According to rev-vdW-DF2//r2SCAN+rVV10, the reaction [C2H5O]* + HfI4 → I* + [C2H5O]HfI3 at a full inhibitor layer of ethanol (bound by EtOH → C2H5O* + ½ H2; 6.7 per nm²), less one molecule per cell, on bare W(110) (1.48 nm² cell) (remark: not checked against measurements; the reference layer relaxed to a lower form; the separated products may be too high) has a ΔEr for non-interacting reactants going to non-interacting products of -1.02 eV.
According to PBEsol on rescaled r2SCAN geometries, C at a vacancy trap on the Si sublattice of CoSi (space group P213) (C coordinated by 7 Co, vacancy formation energy included, C from CH4 releasing H2, removed Si referenced to elemental Si) (remark: not checked against measurements) has an energy of solution ΔE_sol (ZPE not included) of 5.38 eV and a dissolution energy with r2SCAN zero-point correction of 4.80 eV.
At the r2SCAN+rVV10 level, the reaction Hacac → C5H7O2* + H* (by C-H scission, with the H going to the surface's N; Hacac = acetylacetone (enol)) on pristine TiN(100) (1.16 nm² periodic slab model) shows an interatomic distance across the newly formed H–N bond in the relaxed product of 1.02 Å.
According to HSE06 ΔSCF on r2SCAN geometries, As incorporated on the Zn sublattice in wurtzite OZn (charge +1, atom: O with 1 As at 1.84 Å and 3 Zn at 2.07 to 2.13 Å, 1.8 Å from the defect) (remark: such values missed their lab check) has an O 1s binding energy shift with respect to the pristine bulk of 1.50 eV.
At the HSE level, H_i near the interface of Al0.25Ga0.75N grown pseudomorphically on GaN(0001) (2.5 Å into the Al0.25Ga0.75N from interface 1, the Ga face, (0001), of GaN against Al0.25Ga0.75N, bonded to 1 N at charge +1, bonded to 3 Ga at charge -1) (remark: one site in one model; this method missed its lab check) shows an effective correlation energy U (negative for negative-U behavior), charge state 0 of -1.66 eV.
According to a collision-limit estimate on r2SCAN-D4//PBE0-D3(BJ), the gas-phase reaction Pb(OH)3 → Pb(OH)2 + OH (remark: not checked against measurements) has an upper bound on log10(k∞/s⁻¹) at 200 °C of 4.7, an upper bound on log10(k∞/s⁻¹) at 300 °C of 6.7 and an upper bound on log10(k∞/s⁻¹) at 400 °C of 8.2.
At the optB88-vdW//r2SCAN+rVV10 level, the reaction O-H* + Hf(NEtMe)4 → O-Hf(NEtMe)3* + HNEtMe (Hf(NEtMe)4 = tetrakis(ethylmethylamido)hafnium) at a full inhibitor layer of bis(dimethylamino)dimethylsilane (bound by SiMe2(NMe2)2 + H* → SiC4H12N* + C2H7N; 1.7 per nm²), less one molecule per cell, on amorphous HfO2 surface bearing 6.7 OH groups per nm² (1.19 nm² periodic slab model) (remark: not checked against measurements; one patch of a glass that a learned potential made; other bonds change too) shows an apparent barrier (transition state vs. separated reactants) of -1.69 eV, an inhibitor-induced shift in transition-state energy (inhibited minus uninhibited surface, each at its best site) of 0.48 eV, a reaction energy with the products still adsorbed, referenced to the separated reactants of -1.73 eV and a ΔEr for non-interacting reactants going to non-interacting products of -2.60 eV.
According to rev-vdW-DF2, the band of the rock of CH3 bonded to N (mixed with the rock of CH3 bonded to C; the lower in wavenumber of 2 such; 7 modes per cell) at the reacting site after the step Hf(NEtMe)4 → Hf(NEtMe)3* + NEtMe* on bare Si(100), with buckled dimers (p(2×2)) (1.2 nm² cell) (remark: the product may have lower forms) has an ω_harm (intensity-weighted mean) of 1096 cm⁻¹.
According to HSE06 on r2SCAN geometries, a Ga atom (neighbours O at 1.82, 1.84 and 1.86 Å; nearest metal Ga at 2.94 Å; 1.88 Å from the defect) with the most spin in its sphere at an O vacancy (charge +1; the missing O was bonded to 1 In and 1 Ga; nearest metals Ga at 1.9 Å, In at 1.9 Å, Ga at 2.7 Å, Zn at 3.0 Å and Ga at 3.6 Å) in amorphous indium gallium zinc oxide with an atomic ratio of In:Ga:Zn = 1:4:1 (remark: a learned potential made the glass; this form is never the stable one in HSE06) has a s-orbital spin population in the atom's PAW sphere of 0.068 electrons, a p contribution to the atom's net spin in its projector augmented-wave (PAW) sphere of 0.094 electrons and a l = 2 spin population in the atom's PAW augmentation sphere of 0.011 electrons.
According to r2SCAN-D4//ωB97X-D3(BJ), the post-reactive complex for AlH(CH3)2 + SiH2Cl2 → Al(CH3)2Cl + SiH3Cl (ligand exchange, gas phase) (singlet state) (remark: not checked against measurements) has an enthalpy relative to the separated reactants at 298 K of -112.5 kJ/mol.
At the r2SCAN+rVV10//rev-vdW-DF2 level, CF3C(O)CC(CF3)O* → CF2C(O)CC(CF3)O* + F* on the Al-terminated θ-CuAl2(001) surface (remark: not checked against measurements) shows a reaction energy relative to isolated adsorbed species, without coadsorbate interactions of -1.52 eV.
According to transition-state theory with Eckart tunneling on ωB97M-V//ωB97X-D3(BJ), the gas-phase silylation Ni(acac)2 + Si2H6 → Ni(SiH3)(acac) + SiH3OC(CH3)(CHC(CH3)(O)) (acac: acetylacetonate) (remark: not checked against measurements; a ground state's spin is unsure) has a base-10 logarithm of the limiting high-pressure rate constant k∞ in cm³ molecule⁻¹ s⁻¹ at 100 °C of -27.7, a base-10 logarithm of the limiting high-pressure rate constant k∞ in cm³ molecule⁻¹ s⁻¹ at 200 °C of -25.2, a base-10 logarithm of the limiting high-pressure rate constant k∞ in cm³ molecule⁻¹ s⁻¹ at 300 °C of -23.5 and a base-10 logarithm of the limiting high-pressure rate constant k∞ in cm³ molecule⁻¹ s⁻¹ at 400 °C of -22.3.
At the HSE level, N on Al's site in wurtzite AlN (space group P63mc) (charge +3, spin 1/2, about Cs symmetry, nucleus: Al with 4 N at 1.88 to 1.91 Å, 4.77 Å from the atom with the most spin, mean of 2 alike) shows a net unpaired spin inside the atomic Voronoi polyhedron of 0.000 electrons.
According to rev-vdW-DF2, Zn(acac) adsorbed on Co(0001) (acac: acetylacetonate) (remark: this method missed its lab check; some starts fell apart, so it may be short-lived) has a ΔE_form (ref. Zn(s), CH4(g), H2O(g), H2(g)) of 3.89 eV.
At the HSE06 on r2SCAN geometries level, an O atom (bonded to 3 In; 3.70 Å from the defect) at an O vacancy (charge 0; the missing O was bonded to 1 In and 2 Ga; nearest metals Ga at 2.0 Å, In at 2.0 Å, Ga at 2.7 Å, Ga at 3.2 Å and In at 3.5 Å) in amorphous ternary oxide containing indium and gallium in a mole ratio of 3 to 1 (remark: such values missed their lab check; a learned potential made the glass) shows a ¹⁷O QCC (C_Q) of 6.12 MHz.
At the RPBE on rescaled r2SCAN geometries level, a free-standing 1.27 nm diameter [111] nanowire of NiAl (space group Pm-3m) (54 atoms per repeat, as Al27Ni27, 300 K, current along the wire) (remark: not checked against measurements) shows a Sharvin conductance at a Fermi-level offset of -0.2 eV of 12.6 G₀, a Sharvin conductance at a Fermi-level offset of -0.1 eV of 11.8 G₀, a Sharvin conductance at a Fermi-level offset of +0.1 eV of 15.7 G₀ and a Sharvin conductance at a Fermi-level offset of +0.2 eV of 15.5 G₀.
According to harmonic transition-state theory on optB88-vdW//rev-vdW-DF2, the conversion of adsorbed TaI5 and adsorbed SiH3 into adsorbed TaI4 and adsorbed SiH3I on Si-terminated TaSi2(10-12) (remark: the same calculation in rev-vdW-DF2 missed its lab check on barriers; close to its periodic image, so may depend on the cell's size; the barrier may be far too high, as the path may not begin at the reactant's lowest pose; further bonds break past the saddle) has a common logarithm of the rate constant of the forward reaction in s⁻¹ per site, at 200 °C and unit coverages of 2.4, a common logarithm of the rate constant of the forward reaction in s⁻¹ per site, at 300 °C and unit coverages of 4.3, a common logarithm of the rate constant of the forward reaction in s⁻¹ per site, at 400 °C and unit coverages of 5.6 and a common logarithm of the rate constant of the back reaction in s⁻¹ per site, at 300 °C and unit coverages of 3.4.
At the HSE06-D3(BJ)//r2SCAN+rVV10 level, the etch step (*O)3SiH + HF(g) + NH3(g) → (*O)2SiHF + *OH + NH3(g) (HF breaking the Si-O back bond, with NH3 as the proton's relay) on α-cristobalite SiO2(101) with 4.9 Si-H per nm² (lateral cell size: 1.63 nm²) (remark: r2SCAN+rVV10 missed its lab check on barriers; a higher saddle may lie on the way; the saddle covers only a later part of the step; the saddle covers only part of the step) shows a reverse activation barrier with respect to the adsorbed final state of 0.13 eV.
According to scalar-relativistic ωB97M-V, the isolated neutral Al–W diatomic system (lowest electronic state found, relative to the separated-atom limit) (remark: not checked against measurements; lacks spin-orbit coupling, which matters here) has a pair potential V(r) at r = 1.5 Å of 13.27 eV, a pair potential V(r) at r = 1.6 Å of 8.629 eV, a pair potential V(r) at r = 1.8 Å of 3.089 eV, a pair potential V(r) at r = 2 Å of 0.396 eV, a pair potential V(r) at r = 2.2 Å of -1.283 eV and a pair potential V(r) at r = 2.4 Å of -2.018 eV.
At the HSE level, vacancy-assisted diffusion of substitutional F on O sites in β-Ga2O3 (space group C2/m) (path: the lowest for long-range travel along one line, charge +3) (remark: the pair may not be bound; not checked against measurements) shows a barrier height for migration of 1.35 eV.
According to optB88-vdW on rev-vdW-DF2 geometries, an ordered monolayer of the carboxylic acid C19H38O2 (R-COOH → RCOO* + ½ H2, R = octadecyl) on clean copper (100) surface (Γ = 5.26 molecules nm⁻², 2/cell) (remark: not checked against measurements; noisy by about 0.05 eV) has a φ (uncoated substrate) of 4.83 eV.
According to RPBE//r2SCAN+rVV10, the etch reaction NiCl2(s) + HNMe2(g) → NiCl(NMe2)(g) + HCl(g) of periodic bulk crystal of NiCl2 (space group R-3m) (remark: only r2SCAN+rVV10 has a lab check's verdict) has an energy of the overall reaction per atom removed of 1.52 eV.
At the transition-state theory on r2SCAN+rVV10 level, the reaction [C2H5O]* + Hf(NMe2)4 → NMe2* + [C2H5O]Hf(NMe2)3 (Hf(NMe2)4 = tetrakis(dimethylamido)hafnium) at a full inhibitor layer of ethanol (bound by EtOH + OH* → C2H5O* + H2O; 3.4 per nm²) on amorphous MoO3, OH coverage 4.1 nm⁻² (native MoOx model) (1.46 nm² supercell, gas pressure 10 Pa) (remark: not checked against measurements; one patch of a glass that a learned potential made; with estimated vibrations) shows an EA (Arrhenius) for volatile product desorption at 250 °C of 1.44 eV, a log10 of the pre-exponential of the product desorption step in s⁻¹ at 250 °C of 19.6 and a 250 °C desorption rate constant of the gaseous product, as log10(k/s⁻¹) of 5.7.
At the PBE0-D3(BJ)//ωB97X-D3(BJ) level, the gas-phase dissociative ionization e⁻ + Ga(CH2Ph)Cl2 → Ga(CH2Ph)Cl + Cl⁺ + 2 e⁻ (remark: not checked against measurements) shows a minimum energy thermochemically required for the reaction at 0 K of 17.18 eV.